When Mg(Zr) in m-zirconium(IV) oxide (net spin 0 μB at charge 0 and 1 μB at charge -1) is calculated with HSE06 hybrid DFT (remark: one charge is never the lowest (negative U); one vibration describes it poorly; such values missed their lab check), the effective vibrational energy ħΩ of the charge 0 state along the 0/-1 configuration coordinate is 92 meV and the effective vibrational energy ħΩ of the charge -1 state along the 0/-1 configuration coordinate is 36 meV.